Calculated properties

Q: What does phonons at Γ and the response to a field (r2SCAN+rVV10) give for Ag2In2SiSe6 in Cc?
A: The static permittivity, as AMSET was given it is 11.1 and the polar phonon's effective energy is 17 meV.

Q: What does phonons at Γ and the response to a field (r2SCAN) give for RaTa8O14 in Pbam, orthorhombic?
A: The static permittivity, as AMSET was given it is 24.4 and the polar phonon's effective energy is 57 meV.

Q: What does phonons at Γ and the response to a field (r2SCAN+U) give for LuCuO3 in Pnma, orthorhombic?
A: The static permittivity, as AMSET was given it is 16.5 and the polar phonon's effective energy is 44 meV.

Q: What does phonons at Γ and the response to a field (r2SCAN+rVV10) give for Mg4Se3S in R3m, rhombohedral?
A: The static permittivity, as AMSET was given it is 6.5 and the polar phonon's effective energy is 45 meV.

Q: What does phonons at Γ and the response to a field (r2SCAN) give for ZnBeGe2N4 in Pc (temperature: 900, bands: hse06, carriers: electrons, doping: 19)?
A: The static permittivity, as AMSET was given it is 9.7 and the polar phonon's effective energy is 94 meV.

Task: estimate the phonons at Γ and the response to a field (r2SCAN) result for ilmenite CdSnO3 in R-3.
Answer: static permittivity, as AMSET was given it 11.6 and polar phonon's effective energy 60 meV

Task: estimate the phonons at Γ and the response to a field (r2SCAN+rVV10) result for MgIn2GeN4 in Pmn21, orthorhombic (temperature: 300, bands: hse06, carriers: holes, doping: 19).
Answer: static permittivity, as AMSET was given it 10.4 and polar phonon's effective energy 76 meV

Task: estimate the phonons at Γ and the response to a field (r2SCAN+rVV10) result for α-magnesium antimonide (temperature: 900, bands: hse06, carriers: holes, doping: 19).
Answer: static permittivity, as AMSET was given it 25.2 and polar phonon's effective energy 26 meV

Task: estimate the phonons at Γ and the response to a field (r2SCAN+rVV10) result for K3SiTe3 in C2/m, monoclinic.
Answer: static permittivity, as AMSET was given it 7.9 and polar phonon's effective energy 16 meV

Task: estimate the phonons at Γ and the response to a field (r2SCAN+rVV10) result for BaAu2S2 in I41/amd, tetragonal.
Answer: static permittivity, as AMSET was given it 13.1 and polar phonon's effective energy 11 meV

Q: What does phonons at Γ and the response to a field (r2SCAN+rVV10) give for tin selenohypodiphosphate in Pc, monoclinic?
A: The static permittivity, as AMSET was given it is 28.6 and the polar phonon's effective energy is 15 meV.

Q: What does phonons at Γ and the response to a field (r2SCAN) give for BiZnO3 in R3, rhombohedral?
A: The static permittivity, as AMSET was given it is 27.5 and the polar phonon's effective energy is 52 meV.

Task: estimate the phonons at Γ and the response to a field (r2SCAN+rVV10) result for KZn4P3 in R-3m, rhombohedral.
Answer: static permittivity, as AMSET was given it 23.1 and polar phonon's effective energy 24 meV

Task: estimate the phonons at Γ and the response to a field (r2SCAN+rVV10) result for Sc4C3 in I-43d.
Answer: static permittivity, as AMSET was given it 51.1 and polar phonon's effective energy 57 meV

Q: What does phonons at Γ and the response to a field (r2SCAN) give for Ag2MgGeS4 in P-42m, tetragonal?
A: The static permittivity, as AMSET was given it is 8.2 and the polar phonon's effective energy is 38 meV.

Task: estimate the phonons at Γ and the response to a field (r2SCAN) result for Cu2GaAlSeS3 in P1, triclinic.
Answer: static permittivity, as AMSET was given it 9.1 and polar phonon's effective energy 42 meV

Q: What does phonons at Γ and the response to a field (r2SCAN+rVV10) give for zinc silicon arsenide in P-4m2, tetragonal?
A: The static permittivity, as AMSET was given it is 13.1 and the polar phonon's effective energy is 37 meV.

Q: What does phonons at Γ and the response to a field (r2SCAN) give for Cu2MgSiTe4 in I-42m, tetragonal?
A: The static permittivity, as AMSET was given it is 10.8 and the polar phonon's effective energy is 31 meV.

Q: What does phonons at Γ and the response to a field (r2SCAN) give for Ag2MgSiSe4 in Pc (temperature: 600, bands: hse06, carriers: electrons, doping: 19)?
A: The static permittivity, as AMSET was given it is 8.5 and the polar phonon's effective energy is 25 meV.

Q: What does phonons at Γ and the response to a field (r2SCAN) give for cubic pyrochlore yttrium pyrogermanate?
A: The static permittivity, as AMSET was given it is 16.7 and the polar phonon's effective energy is 72 meV.

Task: estimate the phonons at Γ and the response to a field (r2SCAN) result for Ca3SnF2 in Cmcm.
Answer: static permittivity, as AMSET was given it 21.6 and polar phonon's effective energy 26 meV

Q: What does phonons at Γ and the response to a field (r2SCAN+rVV10) give for NaSrAs in P-62m?
A: The static permittivity, as AMSET was given it is 15.4 and the polar phonon's effective energy is 23 meV.

Q: What does phonons at Γ and the response to a field (r2SCAN) give for Rb2SiAs2 in Ibam, orthorhombic?
A: The static permittivity, as AMSET was given it is 9.1 and the polar phonon's effective energy is 16 meV.

Task: estimate the phonons at Γ and the response to a field (r2SCAN+rVV10) result for LaBiSe3 in Cmcm, orthorhombic.
Answer: static permittivity, as AMSET was given it 44.5 and polar phonon's effective energy 21 meV

Task: estimate the phonons at Γ and the response to a field (r2SCAN) result for Rh2Sn3S3 in R-3, rhombohedral.
Answer: static permittivity, as AMSET was given it 20.6 and polar phonon's effective energy 24 meV

Q: What does phonons at Γ and the response to a field (r2SCAN+rVV10) give for Mg3CdTe4 in P-4m2, tetragonal?
A: The static permittivity, as AMSET was given it is 7.9 and the polar phonon's effective energy is 28 meV.

Q: What does phonons at Γ and the response to a field (r2SCAN+rVV10) give for K2MgSnTe4 in I-42m, tetragonal?
A: The static permittivity, as AMSET was given it is 9.6 and the polar phonon's effective energy is 20 meV.

Q: What does phonons at Γ and the response to a field (r2SCAN+U+rVV10) give for Ba2CuScO4 in P4/mmm, tetragonal?
A: The static permittivity, as AMSET was given it is 17.2 and the polar phonon's effective energy is 50 meV.

Task: estimate the phonons at Γ and the response to a field (r2SCAN+rVV10) result for PbLa2Te4 in I-42d, tetragonal.
Answer: static permittivity, as AMSET was given it 53.5 and polar phonon's effective energy 13 meV

Q: What does phonons at Γ and the response to a field (r2SCAN) give for BaSiN2 in Cmce?
A: The static permittivity, as AMSET was given it is 15.2 and the polar phonon's effective energy is 46 meV.

Q: What does phonons at Γ and the response to a field (r2SCAN) give for NaAlSe2 in I4/mcm, tetragonal?
A: The static permittivity, as AMSET was given it is 12.6 and the polar phonon's effective energy is 23 meV.

Task: estimate the phonons at Γ and the response to a field (r2SCAN) result for wurtz-stannite Li2CdGeS4 (temperature: 300, bands: hse06, carriers: holes, doping: 19).
Answer: static permittivity, as AMSET was given it 7.5 and polar phonon's effective energy 37 meV